DFT results

Compound & Symmetry & Case & Method & Remark & Result \\
\hline
MgF$_{2}$ & P4$_{2}$/mnm & rutile type, tensile loading in the [001] direction, transverse and shear stresses relaxed & RPBE & not checked against measurements; in r2SCAN an instability sets in before the peak & engineering tensile strain at the peak stress 30 % \\
β-Si$_{3}$N$_{4}$(0001) slab terminated by 6.0 OH and 6.0 NH per square nanometer of surface & - & C atom (in C8H25HfN4; bonded to 3 H and N; C-N 1.48 Å; one of 2 alike) of reacted Hf(NMe2)4 (turned into C8H25HfN4 (with H from the slab, on O)), 0.67 nm⁻² coverage & r2SCAN ΔSCF on r2SCAN+rVV10 geometries & not checked against measurements; the surface is metastable, as it has a lower form; other products may be lower & core-level C 1s binding-energy shift (relative to C bonded to 3 H and N in gaseous Hf(NMe2)4, a mean over 8 such atoms) 0.51 eV; initial-state part of the C 1s shift (relative to C bonded to 3 H and N in gaseous Hf(NMe2)4, a mean over 8 such atoms) 1.31 eV; final-state (screening) part of the C 1s shift (relative to C bonded to 3 H and N in gaseous Hf(NMe2)4, a mean over 8 such atoms) -0.80 eV \\
pristine ($\bar{1}$11) facet of m-HfO$_{2}$ & - & surface Hf atom (bonded to 6 O, and to O of the adsorbate; 0.9 Å below the adsorbate-free surface's top heavy atom; one of 3 alike) beside reacted dicobalt hexacarbonyl tert-butylacetylene (rearranged), 0.76 nm⁻² coverage & r2SCAN ΔSCF on r2SCAN+rVV10 geometries & its lab check passed, but had no case like this; other products may be lower; less sure for a transition metal in a compound & initial-state part of the Hf 4f7/2 shift (relative to the substrate's own line) 0.10 eV \\
fluorinated anatase TiO$_{2}$(001) carrying 4.7 atop F per square nanometre, after uptake of 3.1 HF per square nanometre & - & 1.28 nm² surface cell & r2SCAN+rVV10 & a rebuilt layer, which a real surface needn't reach & number of broken back bonds in the cell 3 \\